When the aqueous species InCl6³⁻ (octahedral, S = 0) is calculated with B3LYP-D4/C-PCM with 12 explicit outer waters, the mean In–Cl bond distance is 2.583 Å, the number of hydrogen bonds donated to outer-sphere water molecules is 0.00 and the number of hydrogen bonds donated to the solute by outer-shell water molecules is 12.